We ran r2SCAN meta-GGA on cubic BaO₃Sn in Pm3̄m (-1% [001] uniaxial strain) and found that its strain energy per atom is 1.262 meV atom⁻¹ and its uniaxial stress (+ tensile, − compressive) is -2.630 GPa.
We ran MEAM (force field) on wurtzite AlN ((0001) biaxial strain, ε = -0.8%) and found that its strain energy per atom is 1.533 meV atom⁻¹ and its direction-averaged in-plane stress σip (positive for tension) is -2.971 GPa.
When AlAsGaSb in P3m1 (applied [11̄00]–[0001] shear of +5.4%) is calculated with DFT (PBEsol), the strain energy per atom is 6.086 meV atom⁻¹ and the τ_shear is 1.387 GPa.
We ran SevenNet-l3i5 (machine-learned potential) on an atomically thin sheet of ordered W₀.₅Mo₀.₅Te₂ (in-plane εxx = εyy = +4%) and found that its strain energy per atom is 23.80 meV atom⁻¹ and its avg. in-plane σ2D (tension > 0) is 2.261 N/m.
We ran MACE-MPA-0 (machine-learned potential) on ordered Cd₀.₅Zn₀.₅Se in P4̄m2 ((001) biaxial strain, ε = +1%) and found that its strain energy per atom is 0.759 meV atom⁻¹ and its direction-averaged in-plane stress σip (positive for tension) is 0.453 GPa.
When Co₂Fe₅NiPd₂ in Amm2 (+2% [100] uniaxial strain) is calculated with MACE-MPA-0 (machine-learned potential), the strain energy per atom is 1.248 meV atom⁻¹ and the uniaxial stress (+ tensile, − compressive) is 1.446 GPa.
We ran PBEsol+SOC on ordered Sn₀.₅Ge₀.₅Se in R3̄m ((0001) biaxial strain, ε = -0.5%) and found that its strain energy per atom is 0.340 meV atom⁻¹ and its direction-averaged in-plane stress σip (positive for tension) is -0.461 GPa.
When FePdNi6 in P4/mmm (+4.5% biaxial strain in the (001) plane) is calculated with EAM (force field), the strain energy per atom is 14.69 meV atom⁻¹ and the direction-averaged in-plane stress σip (positive for tension) is 3.371 GPa.
We ran DFT (PBE) on ordered AlP₀.₅As₀.₅ in P4̄m2 ((001) biaxial strain, ε = +2.4%) and found that its strain energy per atom is 8.850 meV atom⁻¹ and its direction-averaged in-plane stress σip (positive for tension) is 2.614 GPa.
We ran MACE-MPA-0 (machine-learned potential) on WN in P63mc (+3% biaxial strain in the (0001) plane, other dimensions held) and found that its strain energy per atom is 38.60 meV atom⁻¹ and its direction-averaged in-plane stress σip (positive for tension) is 15.37 GPa.
When CdPb₃Te₄ in Pm3̄m ((001) biaxial strain, ε = +1.6%) is calculated with DFT (PBEsol), the strain energy per atom is 6.053 meV atom⁻¹ and the direction-averaged in-plane stress σip (positive for tension) is 1.820 GPa.
We ran MACE-MPA-0+D3(BJ) (machine-learned potential) on Li2AgCl3 in Immm (+2.4% biaxial strain in the (100) plane) and found that its strain energy per atom is 4.438 meV atom⁻¹ and its direction-averaged in-plane stress σip (positive for tension) is 1.576 GPa.
We ran SevenNet-l3i5+D3(BJ) (machine-learned potential) on LuNbO₈ScTa in P2 ((010) biaxial strain, ε = +3%) and found that its strain energy per atom is 19.93 meV atom⁻¹ and its direction-averaged in-plane stress σip (positive for tension) is 8.666 GPa.
We ran PET-OMat-S (machine-learned potential) on cristobalite-like BO₄P (ε_biax = -3% in the (001) plane, all other strains zero) and found that its strain energy per atom is 7.352 meV atom⁻¹ and its direction-averaged in-plane stress σip (positive for tension) is -3.711 GPa.
When HfLi₅P₃ in C2/c ((001) biaxial strain, ε = -1.6%) is calculated with DFT (PBE), the strain energy per atom is 2.918 meV atom⁻¹ and the direction-averaged in-plane stress σip (positive for tension) is -1.633 GPa.
When Br₄Na₂Zn in Pnma ((001) biaxial strain, ε = -0.75%) is calculated with r2SCAN meta-GGA, the strain energy per atom is 0.412 meV atom⁻¹ and the direction-averaged in-plane stress σip (positive for tension) is -0.205 GPa.
When Mg₄SSeTe₂ in P4̄2m ((001) biaxial strain, ε = -1%) is calculated with MACE-MPA-0 (machine-learned potential), the strain energy per atom is 0.879 meV atom⁻¹ and the direction-averaged in-plane stress σip (positive for tension) is -0.482 GPa.
When HfTiSi2 in P21/m (+1.2% biaxial strain in the (001) plane) is calculated with PET-OMat-S (machine-learned potential), the strain energy per atom is 3.848 meV atom⁻¹ and the direction-averaged in-plane stress σip (positive for tension) is 3.132 GPa.
When NiPd in P3̄m1 ((0001) biaxial strain, ε = -2%) is calculated with MACE-MPA-0 (machine-learned potential), the strain energy per atom is 11.86 meV atom⁻¹ and the direction-averaged in-plane stress σip (positive for tension) is -7.548 GPa.
We ran PET-OMAD-S+D3(BJ) (machine-learned potential) on Mg2InAl3O8 in Cm (-2.4% biaxial strain in the (100) plane, other dimensions held) and found that its strain energy per atom is 17.20 meV atom⁻¹ and its direction-averaged in-plane stress σip (positive for tension) is -11.84 GPa.
When Ag₆BrClCr₂O₈ in P4mm (-2% [100] uniaxial strain) is calculated with DFT-LDA, the strain energy per atom is 1.011 meV atom⁻¹ and the uniaxial stress (+ tensile, − compressive) is -1.083 GPa.
We ran rev-vdW-DF2 on MoS₂Se₂W in P3m1 ((0001) biaxial strain, ε = +4.5%) and found that its strain energy per atom is 56.73 meV atom⁻¹ and its direction-averaged in-plane stress σip (positive for tension) is 9.733 GPa.
When InN₇Sc₄Y₂ in R3m (ε_biax = +3% in the (112̄0) plane, all other strains zero) is calculated with PET-MAD-S 1.6 (machine-learned potential), the strain energy per atom is 28.98 meV atom⁻¹ and the direction-averaged in-plane stress σip (positive for tension) is 11.66 GPa.
We ran DFT-LDA on baddeleyite-type NOTa ((010) biaxial strain, ε = +1.6%) and found that its strain energy per atom is 8.364 meV atom⁻¹ and its direction-averaged in-plane stress σip (positive for tension) is 8.226 GPa.